the gas-phase dissociative electron attachment e⁻ + Zr(NMe2)3(O2CH) → Zr(NMe2)2(O2CH)⁻ + NMe2 was studied in B2GP-PLYP-D3(BJ)//ωB97X-D3(BJ) (remark: not checked against measurements), where its Eth (thermochemical, 0 K) equals 3.63 eV.
the gas-phase dissociative electron attachment e⁻ + Al(CH2SiMe3)Cl2 → AlCl2⁻ + CH2SiMe3 was studied in CCSD(T)//ωB97X-D3(BJ) (remark: not checked against measurements), where its Eth (thermochemical, 0 K) equals 1.32 eV.
the gas-phase ion-pair formation e⁻ + GeCl3(OMe) → GeCl2(OMe)⁺ + Cl⁻ + e⁻ was studied in CCSD(T)//ωB97X-D3(BJ) (remark: not checked against measurements), where its Eth (thermochemical, 0 K) equals 8.37 eV.
the gas-phase ion-pair formation e⁻ + SiF3(NMe2) → SiF3⁻ + NMe2⁺ (rearranged) + e⁻ was studied in r²SCAN-D4//ωB97X-D3(BJ) (remark: not checked against measurements), where its Eth (thermochemical, 0 K) equals 8.00 eV.
the gas-phase dissociative ionization e⁻ + Pt(CO)2(py) → Pt(CO)2⁺ + pyridine + 2 e⁻ (py: pyridine) was studied in ωB97M-V//ωB97X-D3(BJ) (remark: not checked against measurements; far from the other functionals), where its Eth (thermochemical, 0 K) equals 9.27 eV.
the gas-phase dissociative electron attachment e⁻ + YCp2H → YCp2 + H⁻ was studied in PBE0-D3(BJ)//ωB97X-D3(BJ) (remark: not checked against measurements), where its Eth (thermochemical, 0 K) equals 2.46 eV.
Within r²SCAN-D4//ωB97X-D3(BJ), the gas-phase dissociative ionization e⁻ + Hf(allyl)(NMe2)3 → Hf(allyl)(NMe2)2 + NMe2⁺ (rearranged) + 2 e⁻ (remark: not checked against measurements) is found to have an Eth (thermochemical, 0 K) of 9.27 eV.
Within PBE0-D3(BJ)//ωB97X-D3(BJ), the gas-phase dissociative ionization e⁻ + Co(C2Me2)(CO)2(NO) → Co(CO)2(NO)⁺ + MeC≡CMe + 2 e⁻ (C2Me2: 2-butyne) (remark: not checked against measurements) is found to have an Eth (thermochemical, 0 K) of 8.51 eV.
Within r²SCAN-D4//ωB97X-D3(BJ), the gas-phase dissociative ionization e⁻ + MnCp(CO)(SMe2) → MnCp(CO) + Me2S⁺ + 2 e⁻ (remark: not checked against measurements) is found to have an Eth (thermochemical, 0 K) of 9.44 eV.
the gas-phase dissociative electron attachment e⁻ + WO2(NEt2)2 → WO(NEt2)2 + O⁻ was studied in B2GP-PLYP-D3(BJ)//ωB97X-D3(BJ) (remark: not checked against measurements), where its Eth (thermochemical, 0 K) equals 5.96 eV.
the gas-phase dissociative ionization e⁻ + InCl2(hmds) → InCl(hmds)⁺ + Cl + 2 e⁻ (hmds: bis(trimethylsilyl)amido) was studied in ωB97M-V//ωB97X-D3(BJ) (remark: not checked against measurements), where its Eth (thermochemical, 0 K) equals 10.53 eV.
Within r²SCAN-D4//ωB97X-D3(BJ), the gas-phase dissociative ionization e⁻ + Sn(MeCp)2 → Sn(MeCp)⁺ + MeCp + 2 e⁻ (remark: not checked against measurements) is found to have an Eth (thermochemical, 0 K) of 7.60 eV.
Within CCSD(T)//ωB97X-D3(BJ), dissociative ionization of gaseous ReO2F3 into ReOF3 + O⁺ + 2 e⁻ by electron impact (remark: not checked against measurements; a large triples correction) is found to have an Eth (thermochemical, 0 K) of 19.30 eV.
the gas-phase ion-pair formation e⁻ + PdH(hfac) → Pd(hfac)⁺ + H⁻ + e⁻ (hfac: hexafluoroacetylacetonato) was studied in r²SCAN-D4//ωB97X-D3(BJ) (remark: not checked against measurements), where its Eth (thermochemical, 0 K) equals 10.01 eV.
Within CCSD(T)//ωB97X-D3(BJ), the gas-phase ion-pair formation e⁻ + AlMe2(StBu) → AlMe(StBu)⁺ + CH3⁻ + e⁻ (remark: not checked against measurements) is found to have an Eth (thermochemical, 0 K) of 9.49 eV.
Within B2GP-PLYP-D3(BJ)//ωB97X-D3(BJ), the gas-phase dissociative ionization e⁻ + TeCl(NEt2) → Te(NEt2)⁺ + Cl + 2 e⁻ (remark: not checked against measurements; a ground state's spin is unsure) is found to have an Eth (thermochemical, 0 K) of 9.90 eV.
the gas-phase ion-pair formation e⁻ + Y(NH2)(OiPr)2 → Y(OiPr)2⁺ + NH2⁻ + e⁻ was studied in r²SCAN-D4//ωB97X-D3(BJ) (remark: not checked against measurements), where its Eth (thermochemical, 0 K) equals 8.57 eV.
the gas-phase ion-pair formation e⁻ + SiBr(NMe2)3 → SiBr(NMe2)2⁻ + NMe2⁺ (rearranged) + e⁻ was studied in B2GP-PLYP-D3(BJ)//ωB97X-D3(BJ) (remark: not checked against measurements), where its Eth (thermochemical, 0 K) equals 8.18 eV.
the gas-phase dissociative ionization e⁻ + RhCp(OH2) → RhCp⁺ + H2O + 2 e⁻ was studied in CCSD(T)//ωB97X-D3(BJ) (remark: not checked against measurements), where its Eth (thermochemical, 0 K) equals 7.09 eV.
the gas-phase ion-pair formation e⁻ + BPhCl2 → BPhCl⁺ + Cl⁻ + e⁻ was studied in B2GP-PLYP-D3(BJ)//ωB97X-D3(BJ) (remark: not checked against measurements), where its Eth (thermochemical, 0 K) equals 7.94 eV.
Within CCSD(T)//ωB97X-D3(BJ), the gas-phase dissociative electron attachment e⁻ + SiPhF2 → SiPhF + F⁻ (remark: not checked against measurements) is found to have an Eth (thermochemical, 0 K) of 1.68 eV.
Within ωB97M-V//ωB97X-D3(BJ), the gas-phase dissociative ionization e⁻ + Mo(CO)5(thf) → Mo(CO)5 + THF⁺ + 2 e⁻ (thf: tetrahydrofuran) (remark: not checked against measurements) is found to have an Eth (thermochemical, 0 K) of 10.29 eV.
Within r²SCAN-D4//ωB97X-D3(BJ), the gas-phase dissociative electron attachment e⁻ + Ru(vtms)(CO)4 → Ru(CO)4⁻ + SiMe3(vinyl) (vtms: vinyltrimethylsilane) (remark: not checked against measurements) is found to have an Eth (thermochemical, 0 K) of -0.83 eV.
the gas-phase dissociative ionization e⁻ + Ni(CO)3(NCMe) → Ni(CO)2(NCMe)⁺ (rearranged) + CO + 2 e⁻ (NCMe: acetonitrile) was studied in r²SCAN-D4//ωB97X-D3(BJ) (remark: not checked against measurements; the double hybrid and the other functionals disagree), where its Eth (thermochemical, 0 K) equals 8.47 eV.
the gas-phase dissociative ionization e⁻ + Hf(OMe)4(NMe3) → Hf(OMe)3(NMe3) + OCH3⁺ (rearranged) + 2 e⁻ was studied in r²SCAN-D4//ωB97X-D3(BJ) (remark: not checked against measurements), where its Eth (thermochemical, 0 K) equals 12.36 eV.
Within ωB97M-V//ωB97X-D3(BJ), the gas-phase dissociative ionization e⁻ + YCp2(SH) → YCp(SH)⁺ + Cp + 2 e⁻ (remark: not checked against measurements) is found to have an Eth (thermochemical, 0 K) of 10.13 eV.
Within r²SCAN-D4//ωB97X-D3(BJ), the gas-phase dissociative electron attachment e⁻ + SbCl3(NMe3) → SbCl2(NMe3) + Cl⁻ (remark: not checked against measurements) is found to have an Eth (thermochemical, 0 K) of -0.07 eV.
the gas-phase ion-pair formation e⁻ + W(NtBu)2(NMe2) → W(NtBu)2⁻ + NMe2⁺ (rearranged) + e⁻ was studied in ωB97M-V//ωB97X-D3(BJ) (remark: not checked against measurements), where its Eth (thermochemical, 0 K) equals 8.36 eV.
the gas-phase dissociative electron attachment e⁻ + Mg(NH2)(OtBu) → Mg(OtBu) + NH2⁻ was studied in CCSD(T)//ωB97X-D3(BJ) (remark: not checked against measurements), where its Eth (thermochemical, 0 K) equals 2.86 eV.
Within B2GP-PLYP-D3(BJ)//ωB97X-D3(BJ), the gas-phase dissociative ionization e⁻ + NMe3 → NMe2⁺ (rearranged) + CH3 + 2 e⁻ (parent molecule: trimethylamine) (remark: this method's mean absolute error is over its lab check's limit) is found to have an Eth (thermochemical, 0 K) of 8.93 eV.
Within CCSD(T)//ωB97X-D3(BJ), the gas-phase ion-pair formation e⁻ + Rh(allyl)(CO)2 → Rh(allyl)(CO)⁻ + CO⁺ + e⁻ (remark: not checked against measurements) is found to have an Eth (thermochemical, 0 K) of 14.96 eV.
the gas-phase dissociative electron attachment e⁻ + AsMe2(NEt2) → AsMe(NEt2)⁻ + CH3 was studied in CCSD(T)//ωB97X-D3(BJ) (remark: not checked against measurements), where its Eth (thermochemical, 0 K) equals 1.81 eV.